DFT results

[HSE06 hybrid DFT] regular Si atom (as a self-trapping site) near the interface of SiO2 on the polar faces of 4H-SiC (model 3), depth 2.6 Å in a-SiO2 from interface 1 with the Si face (0001) of 4H-SiC, site with 4 O neighbours (remark: one site in one model; one charge is only metastable; this method missed its lab check): thermodynamic charge-state transition energy (0/-1) measured from the valence band top of 4H-SiC = 4.85 eV, 0/-1 transition level below the CBM of 4H-SiC = -1.72 eV, ε(0/-1) − E_VBM, a-SiO2 = 7.45 eV, CTL (0/-1) depth below the a-SiO2 CBM = 0.02 eV